| Crystal | Space group | Method | Result |
|---|---|---|---|
| Nb₂MoRh₉ | P4/mmm | DFT-r2SCAN | field gradient Vzz (Nb) 0.05 ×10²¹ V/m²; field gradient's asymmetry (Nb) 0.00; quadrupole coupling size (Nb) 0.412 MHz; highest NQR line (Nb) 0.069 MHz; field gradient Vzz (Mo) 0.28 ×10²¹ V/m²; field gradient's asymmetry (Mo) 0.00 |
| Ag₄ZnGa | Pnma | DFT-r2SCAN | field gradient Vzz (Zn) 3.05 ×10²¹ V/m²; field gradient's asymmetry (Zn) 0.50; quadrupole coupling size (Zn) 9.01 MHz; highest NQR line (Zn) 2.59 MHz; field gradient Vzz (Ga) 4.88 ×10²¹ V/m²; field gradient's asymmetry (Ga) 0.44 |
| FeBPO₄(OH)₂ | P3₂21 | r2SCAN+U | field gradient Vzz (B) -0.31 ×10²¹ V/m²; field gradient's asymmetry (B) 0.81; quadrupole coupling size (B) 0.303 MHz; highest NQR line (B) 0.167 MHz; field gradient Vzz (P) -2.31 ×10²¹ V/m²; field gradient's asymmetry (P) 0.56 |
| BaAu₂SnBi | I4̄m2 | r2SCAN+rVV10 | field gradient Vzz (Bi) -42.0 ×10²¹ V/m²; field gradient's asymmetry (Bi) 0.00; quadrupole coupling size (Bi) 429 MHz; highest NQR line (Bi) 71.5 MHz |
| Ca₄PdAg | P4/mcc | DFT-r2SCAN | field gradient Vzz (Ca) 2.42 ×10²¹ V/m²; field gradient's asymmetry (Ca) 0.72; quadrupole coupling size (Ca) 2.38 MHz; highest NQR line (Ca) 0.483 MHz; field gradient Vzz (Pd) -6.91 ×10²¹ V/m²; field gradient's asymmetry (Pd) 0.00 |
| CsNiPO₄·6H₂O | F4̄3m | r2SCAN+U | field gradient Vzz (P) 0.00 ×10²¹ V/m² |
| Na₁₅Sn₄ | I4̄3d | DFT-r2SCAN | field gradient Vzz (Sn) 0.90 ×10²¹ V/m²; field gradient's asymmetry (Sn) 0.00 |
| RbHg₂S₂Br | P2₁/m | r2SCAN+rVV10 | field gradient Vzz (Rb) 2.07 ×10²¹ V/m²; field gradient's asymmetry (Rb) 0.28; quadrupole coupling size (Rb) 6.69 MHz; highest NQR line (Rb) 3.39 MHz; field gradient Vzz (Br) -3.51 ×10²¹ V/m²; field gradient's asymmetry (Br) 0.76 |
| La₂PtAl | Amm2 | DFT-r2SCAN | field gradient Vzz (Al) -1.09 ×10²¹ V/m²; field gradient's asymmetry (Al) 0.43; quadrupole coupling size (Al) 3.87 MHz; highest NQR line (Al) 1.12 MHz |
| C₁₀H₂Cl₄F₃NO₂ | P1̄ | r2SCAN+rVV10 | field gradient Vzz (N) -7.55 ×10²¹ V/m²; field gradient's asymmetry (N) 0.26; quadrupole coupling size (N) 3.73 MHz; highest NQR line (N) 3.04 MHz |
| Sc₇In | Fm3̄m | DFT-r2SCAN | field gradient Vzz (In) 0.00 ×10²¹ V/m² |
| BaSi2B2O8 | Pnma | DFT-r2SCAN | field gradient Vzz (Ba) 10.4 ×10²¹ V/m²; field gradient's asymmetry (Ba) 0.05; quadrupole coupling size (Ba) 59.6 MHz; highest NQR line (Ba) 29.8 MHz; field gradient Vzz (Si) 0.83 ×10²¹ V/m²; field gradient's asymmetry (Si) 0.74 |